Calculated properties

Within PBEsol at r2SCAN's lattice, Cu on Ga's site next to interstitial Li in zinc-blende GaAs [F-43m] (charge -1, C3v symmetry, local vibrational mode: the highest of 2, mainly a stretch of Cu-Li) is found to have a harmonic wavenumber (64-site cell, one k-point) of 374 cm-1.

Within DFT (r2SCAN), an Al–Sb defect pair (Al_Ge–Sb_Ge) in diamond-cubic germanium [Fd-3m, cubic] (at the measured lattice, charge 0, C3v symmetry, local vibrational mode: the 2nd highest of 2, mainly a stretch of Sb-Al) is found to have a share of the mode's kinetic energy (on the defect's Al) of 0.78, a share of the mode's kinetic energy (on a Sb 2.62 Å from the defect's Al) of 0.10, a share of the mode's kinetic energy (on a Ge 2.42 Å from the defect's Al, the highest in share of 3 such) of 0.03, a share of the mode's kinetic energy (on a Ge 2.42 Å from the defect's Al, the 2nd highest in share of 3 such) of 0.03, a share of the mode's kinetic energy (on a Ge 2.42 Å from the defect's Al, the 3rd highest in share of 3 such) of 0.03 and an angle of the motion from a ⟨111⟩ direction (for the defect's Al) of 0 degrees.

an unsupported ultrathin film of rutile-phase SnO2 (P42/mnm) consisting of 6 cation planes parallel to (110) (2×1 cell, bare, doped with 2 Al for Sn and 1 O vacancy per 43 Å² cell, dopants in the outermost cation layer) was studied in one-shot HSE06 on r2SCAN+rVV10 orbitals and geometries (remark: the same calculation in r2SCAN+rVV10 missed its lab check), where its segregation energy from the film's middle (negative if favorable) equals -0.300 eV per Al.

Within r2SCAN+rVV10, As substituting for Si at the coincidence interface of B20 CoSi(001) with two sheets of graphene (one solute atom per 0.77 nm², matched at 4:15 surface cells, rotated by 15°, graphene strained by 0.8% and -3%) (remark: the same calculation in r2SCAN missed its lab check; an idealized interface, with no sites tried inside the graphene; r2SCAN probably overstates its magnetism; may not be fully relaxed; the host has moments that may be an artifact; the interface was relaxed in a higher electronic state) is found to have a Rice-Wang change in the work of separation per solute atom (negative if embrittling) (solute on the CoSi fracture surface) of -0.10 eV and a change in the work of separation per area (solute on the CoSi fracture surface) of -0.02 J/m².

Within rev-vdW-DF2, surface-bound Ni(CH2CHCH2) on aluminum-terminated Ni2Al3(10-11) is found to have a net Bader charge on the adsorbate of -2.06 e, a work function change on adsorption (one adsorbate per 1.21 nm²) of -0.07 eV and a highest harmonic wavenumber of the adsorbate of 3128 cm-1.

Within r2SCAN+rVV10, the band of the symmetric N-C stretch of CH3 bonded to N (3 modes per cell) at the reacting site after the step O-H* + Hf(NMe2)4 → O-Hf(NMe2)3* + HNMe2 on hydroxylated MgO(111), with 13.1 bridging OH per nm² (0.9 nm² cell) (remark: the product may have lower forms) is found to have a mean length of the stretching bonds of 1.448 Å, a Cartesian force constant between the bond's two atoms (along the bond) of 19.8 eV/Å² and a share of the named motion in the band of 80 %.

Within rev-vdW-DF2, the reaction WOCl4(g) + 1/2 (CH3)2NNH2(g) → W(s) + CO(g) + 1/2 N2(g) + 4 HCl(g) (remark: this method missed its lab check, putting depositions too far uphill) is found to have an electronic reaction energy of 3.23 eV, a reaction free energy with each gas at 1 bar (200 °C) of 0.08 eV, a reaction free energy with each gas at 1 bar (300 °C) of -0.48 eV and a reaction free energy with each gas at 1 bar (400 °C) of -1.03 eV.

a free-standing (001) film of 6 cation layers cut from polar orthorhombic (Pca21) ZrO2 (polar axis c, 1×2 cell, with 2 × (OH⁻ added on the positive face and H⁺ added on the negative face), doped with 2 Y for Zr and 1 O vacancy per 53 Å² cell, dopants in the outermost cation layer at the polarization's positive face) was studied in LDA on r2SCAN+rVV10 geometries (remark: not checked against measurements; includes a lasting rearrangement of the host; sensitive to the arrangement of H), where its change on doping in the vacuum-level step (polarization's positive face minus polarization's negative face) equals 0.14 eV.

The band of the bend of CH bonded to two C and Ru (the 2nd highest in wavenumber of 6 such; one mode per cell) at the reacting site after the step RuCp2 → C10H9Ru* + H* (RuCp2 dissociates at a C-H bond of a ring) on bare Ru(0001) (1.0 nm² cell) was studied in DFT (PBEsol) (remark: not checked against measurements; the product may have lower forms), where its infrared intensity (per cell, field normal to the surface) equals 0.0 km/mol.

Within BEEF-vdW on rev-vdW-DF2 geometries, an ordered monolayer of the phosphonic acid C11H25O4P (R-PO(OH)2 → RPO3H* + ½ H2, R = 11-hydroxyundecyl) on bare Al(111) substrate (4.84 molecules per nm², 1 per cell) (remark: not checked against measurements; a thicker slab binds a little more weakly) is found to have a reaction energy per molecule (from the uncoated surface and the gas, negative if favourable) of -2.75 eV.

Within DFT (PBEsol), TaSi2 (tantalum disilicide) [P6222, hexagonal] (C40 structure, in tension along [0001], other stresses relaxed) is found to have a true tensile stress (at 15% tensile strain) of 35.7 GPa.

oxygen vacancy in amorphous indium–tin oxide (In:Sn atomic ratio 9:1) (mean over 6 sites with 4 In around the O site) was studied in hybrid DFT (HSE06) (remark: a learned potential made the glass; probably too shallow; leaves out levels buried in the valence band; some of its traps are shallow in r2SCAN, and may ionise in a larger cell), where its filled Kohn-Sham defect level relative to the conduction band minimum (charge 0) equals -0.46 eV.

The reaction O-H* + InEt3 → O-InEt2* + C2H6 (first ligand exchange) on hydroxylated α-Al2O3(0001) with 15.3 bridging OH per nm² (1.37 nm² cell) was studied in r2SCAN+rVV10 (remark: not checked against measurements), where its adsorption energy before reaction (negative if bound) equals -1.43 eV, its reaction energy (from the separated reactants to the separated products) equals -1.84 eV, its reaction energy (from the separated reactants to the adsorbed products, before desorption) equals -2.15 eV and its desorption energy of the gaseous product equals 0.32 eV.

The band of the antisymmetric Mo-Cl stretch of Cl bonded to Mo (the lower in wavenumber of 2 such; one mode per cell) at the reacting site before the step O-MoCl4* + AlEt3 → O-MoEtCl3* + AlEt2Cl (earlier: MoCl5 binds at O-H and loses Cl as HCl) on hydroxylated α-cristobalite SiO2(101) (single silanols, 4.9 OH/nm²) (1.6 nm² cell) was studied in DFT (PBEsol) (remark: such values missed their lab check in r2SCAN+rVV10; less sure, as it couples to atoms that were held), where its harmonic wavenumber equals 384 cm-1.

Within RPBE, one adsorbed antimony atom at a step with a triangular microfacet (B type) on the (111) surface of silver (remark: not checked against measurements) is found to have an adsorption energy at the step's foot, from the free atom (negative if bound) of -2.683 eV.

Within r2SCAN + T-matrix and Boltzmann transport, B on P's site in zinc-blende AlP [F-43m] (neutral, 2 unpaired electrons, 1e20 defects/cm³) (remark: this method missed its lab check; leaves out scattering by the defect's spin or reorientation; rough, as its electronic state depends on the k-points) is found to have a mean phonon-defect scattering rate from the force-constant change alone (1 THz) of 0.57 ns⁻¹, a mean phonon-defect scattering rate from the force-constant change alone (1.5 THz) of 4.6 ns⁻¹, a mean phonon-defect scattering rate from the force-constant change alone (2 THz) of 31 ns⁻¹, a mean phonon-defect scattering rate from the force-constant change alone (3 THz) of 130 ns⁻¹, a mean phonon-defect scattering rate from the force-constant change alone (4 THz) of 64 ns⁻¹ and a mean phonon-defect scattering rate from the force-constant change alone (6 THz) of 58 ns⁻¹.